Calculated properties

SrSnF6 (space group R-3m) by DFT (PBEsol) -> lowest optical phonon frequency at Γ (imaginary shown as negative) -57.68 cm⁻¹, ⟨ε_∞⟩ 2.400, long-wavelength refractive index n_∞ averaged over polarisation directions 1.549, linear birefringence (e-ray index minus o-ray index) 0.039
alpha-Sn (space group No. 227) by PBEsol+SOC -> DOS near E_F (about ±0.4 eV) 0.092 states/eV per atom